[transition-state theory on r2SCAN-D4//PBE0-D3(BJ)] gas-phase reaction Nb(NEtMe)5 + NH3 → Nb(NH2)(NEtMe)4 + HNEtMe (remark: not checked against measurements; the barrier from the reactants' complex may be much higher): log10 of the rate per molecule in s⁻¹ under 100 Pa of the co-reactant (200 °C) = -1.5, log10 of the rate per molecule in s⁻¹ under 100 Pa of the co-reactant (300 °C) = -0.9, log10 of the rate per molecule in s⁻¹ under 100 Pa of the co-reactant (400 °C) = -0.5
[r2SCAN-D4//ωB97X-D3(BJ)] the gas-phase dissociative ionization e⁻ + cyclohexanone → C6H9O (SMILES O=C1[CH]CCCC1) + H⁺ + 2 e⁻: thermochemical threshold energy at 0 K = 17.19 eV
[RPBE//r2SCAN+rVV10] ZrF4 in the amorphous phase, reaction ZrCl* + 3 F* → Zr vacancy + ZrF3Cl(g) at a top Zr atom (originally bonded to 6 F), surface unit cell of 1.39 nm² (remark: not checked against measurements; one site of one small amorphous model): desorption energy of the etch product = 1.23 eV
[r2SCAN] amorphous In-Ga-Zn oxide (In:Ga:Zn = 3:1:1), O atom (neighbours Ga at 1.81 Å (which has 4 O), In at 2.08 Å (6 O), In at 2.17 Å (5 O)), defect-free, quenched sample 4 (remark: not checked against measurements; a learned potential made the glass): initial-state O 1s binding-energy shift (relative to its element's mean in the defect-free film) = -0.21 eV
[binary-encounter-Bethe (BEB) theory on Hartree-Fock orbitals with an ωB97M-V threshold] gaseous B(OiPr), name: isopropoxoboron (remark: not checked against measurements): electron-impact ionization rate coefficient (Maxwellian electrons, kT = 2 eV) = 2.9e-16 m³/s, electron-impact ionization rate coefficient (Maxwellian electrons, kT = 3 eV) = 2.1e-15 m³/s, electron-impact ionization rate coefficient (Maxwellian electrons, kT = 5 eV) = 1.3e-14 m³/s, electron-impact ionization rate coefficient (Maxwellian electrons, kT = 10 eV) = 6.8e-14 m³/s
[harmonic transition-state theory on RPBE//rev-vdW-DF2] the reaction Co(CO)(NO)* → Co(NO)* + CO* on Co/Si-terminated CoSi(100) precovered with 15.4 Si per nm², 1.17 nm² cell (remark: the surface itself rearranges): log10 of the backward rate constant in s⁻¹ (300 °C, per site at unit coverages) = 9.2
[HSE06-D3(BJ)//r2SCAN+rVV10] methylated amorphous SiO2 as a model for SiOCH, with 2.8 Si–CH3 nm⁻² and 1.4 OH nm⁻², reaction O-H* + BuCHCH2 → O-(BuCHCH2·H)* (BuCHCH2 = 1-hexene), 1.45 nm² surface unit cell (remark: r2SCAN+rVV10 missed its lab check on barriers; one patch of a glass that a learned potential made; the slab may have a lower form): activation barrier (from the adsorbed state) = 2.00 eV, transition-state energy (relative to the separated reactants) = 1.24 eV
[HSE06] Ga vacancy with added H near the interface of amorphous SiO2 on amorphous InGaZnO4 (model 2), 2.4 Å into the a-InGaZnO4 from interface 1 (remark: one site in one model; a metastable level; the glass itself may hold the carrier; the defect moves or rebonds away from this site; includes a wider rearrangement of the stack; this method missed its lab check): transition level above valence band of amorphous InGaZnO4 (+2/+1) = 1.78 eV
[r2SCAN] monoclinic hafnium dioxide (P21/c), C interstitial, total magnetic moment 0 μB for q = 0 and 1 μB for q = -1, metastable configuration at q = 0 (remark: one charge is never the lowest (negative U); such barriers missed their lab check, and real ones can be far lower): Marcus capture barrier (electron capture at charge 0) = 0.01 eV
[optB88-vdW//rev-vdW-DF2] the reaction Al(acac)* → Al* + acac* on Al-terminated RuAl(100), acac: acetylacetonate (remark: this method puts whole depositions too far uphill): reaction energy (each species adsorbed separately) = 1.02 eV
[ωB97M-V/SMD//B3LYP-D4] H3PO4 attack on an InCl2(H2O)-PH2 cluster representing InP with In–P bond rupture in aqueous medium, 3 additional explicit H₂O, etchant at 1 mol L⁻¹, path starting with binding of the new group at the metal center (remark: this method missed its lab check; includes the metal's uptake of water; the metal may hold too few waters): electronic energy of the product complex relative to the separated reactants = -71.6 kJ/mol
[r2SCAN+rVV10] Mg and Si co-doped wurtzite AlN (8.33% and 8.33% of cation sites, respectively), (0001) film, +2% biaxial strain, one Al40Mg4Si4N48 SQS: mean Bader charge of Al = 2.50 e, mean Bader charge of Mg = 1.70 e, mean Bader charge of Si = 3.12 e, mean Bader charge of N = -2.48 e